[r²SCAN] fluorinated monoclinic HfO2(001), with 7.6 bridging F per nm², then modified (added HF: 0.9 per nm²), recoil ejection of F from the surface, kick along the outward normal to the F atom, which has 1 F-Hf bond to the surface and is outermost, 1.06 nm² cell at 0 K (remark: on a coarse k-mesh that may miss the band edges): computed bandgap (Eg) of the slab model before recoil momentum is imparted = 4.79 eV